First-principles data

Task: estimate the MACE-MPA-0 (machine-learned potential) result for P incorporated on the S sublattice (site 1 of 3) in ordered Cd₀.₈Zn₀.₂S₀.₆Se₀.₄ (Cm) (1 in 9).
Answer: substitution energy E_sub 1.33 eV

Task: estimate the DFT (PBE) result for a neutral Ru vacancy defect in RhRu (R3̄m) (32-atom cell, Ru-rich).
Answer: defect formation energy 1.96 eV

Q: What does MACE-MPA-0 (machine-learned potential) give for Ni₄CoY (Cmmm)?
A: The B0 is 144 GPa.

Q: What does PBE+D3 give for the (11-20) surface of MgCdTe2 (R3m) (13.9 Å film)?
A: The VBM depth below vacuum is 5.55 eV.

Q: What does DFT (PBEsol) give for a neutral O vacancy in HfSiO4 (F-43m) (24-atom cell)?
A: The maximum host-atom displacement is 0.307 Å.

Q: What does DFT (r2SCAN) give for a neutral Ge vacancy in rutile GeO2 (P42/mnm) (24-atom cell, Ge-rich)?
A: The defect formation energy is 12.30 eV.

Task: estimate the DFT (PBEsol) result for ZnAl₃Pd₂Pt₂ (Fmm2).
Answer: V/N 14.1 Å³ per atom

Q: What does DFT (PBE) give for the (112̄0) facet of GaP (R3̄m) (3.9 Å film)?
A: The E_vac − E_CBM is 4.31 eV.
In experiments on GaP (F-43m), the electron affinity is 4 eV (300 K).

Task: estimate the PET-OMat-S (machine-learned potential) result for a neutral Rh-on-Ni antisite in RhNiAs (P4/nmm) (24-atom cell, from the pure elements).
Answer: defect formation energy 0.20 eV

Task: estimate the DFT (PBEsol) result for the (112̄0) facet of ordered In₀.₅Al₀.₅N (P3m1) (8.3 Å film).
Answer: VBM depth below vacuum 5.35 eV

Q: What does HSE06@PBE give for the (001) surface of thenardite (Na2SO4) (Fddd) (12.5 Å film)?
A: The calculated direct band gap is 6.474 eV.

Task: estimate the DFT (LDA) result for a neutral O interstitial in CsO2 (I4/mmm) (under -2% of biaxial strain in the (001) plane, 24-atom cell, Cs-rich) (remark: doubtful: it includes the strain energy of another functional's geometry).
Answer: defect formation energy 1.39 eV

Q: What does DFT (PBE) give for the (110) facet of FeSbO₄ (I4₁md) (9.4 Å film)?
A: The calculated band gap is 0.16 eV.

Task: estimate the PBE+D3(BJ) result for a neutral Cl vacancy defect in demicheleite-(Cl) (BiSCl) (24-atom cell, from the pure elements).
Answer: defect formation energy 2.81 eV

Q: What does PBE0@PBE give for the (112̄0) facet of NaHFCl (R3m) (8.1 Å film)?
A: The VBM depth below vacuum is 8.71 eV.

Task: estimate the PBEsol+D3(BJ) result for a neutral interstitial O atom in ordered Al₀.₂₅In₀.₇₅N (P4̄3m) (32-atom cell, from the pure elements) (remark: doubtful: it includes the strain energy of another functional's geometry).
Answer: defect formation energy 0.28 eV

Task: estimate the DFT (r2SCAN) result for the (100) facet of C49-TiSi₂ (3.5 Å film).
Answer: work function φ 4.46 eV
In experiments on TiSi2 (Fddd), the work function is 4 eV (approximate mid-value of reported values).

Q: What does DFT (PBE) give for a (001)-oriented slab of NiSi (about 8 Å thick, with Pt for the outermost Ni)?
A: The density of states within about 0.2 eV of the Fermi energy is 0.368 states/eV per atom.

Task: estimate the DFT (r2SCAN) result for a neutral As-on-Pd antisite in BaPd2As2 (P4/mmm) (30-atom cell, from the pure elements).
Answer: defect formation energy 1.49 eV

Q: What does r²SCAN+D3(BJ)-ATM give for Zr incorporated on the vanadium sublattice in VNa₃O₄ (I4̄2m) (1 in 4)?
A: The substitution energy E_sub is 2.11 eV.

Q: What does DFT (PBEsol) give for Bi₃ScO₄S₂ (Amm2)?
A: The me* is 0.73 m0.

Task: estimate the hybrid DFT (HSE06) result for the (010) surface of alpha-V2O5 (Pmmn) (17.5 Å film).
Answer: VBM depth below vacuum 7.62 eV

Q: What does DFT (PBE) give for C11b WSi₂?
A: The density of states within about 0.4 eV of the Fermi energy is 0.136 states/eV per atom.

Q: What does PBE+D3 give for neutral antisite I on the Hg sublattice in ordered Mg₀.₅Hg₀.₅I₂ (P2₁/m) (24-atom cell)?
A: The largest single-site spin moment (m_max) is 0.296 μ_B.